First-principles data

Compound; Space group; System; Method; Remark; Calculated band gap [eV]
LaBiAl2O6; R32; +2.25% shear strain between [1-100] and [0001]; PBEsol; doubtful: the cells may differ in a second way, such as a distortion that only some of them made, so their differences needn't come from the stated change; 2.8
tetragonal Mg2SnSiN4; I-4; (001) biaxial strain, ε∥ = -3%, ε⊥ = 0; vdW-DF-cx; -; 2.6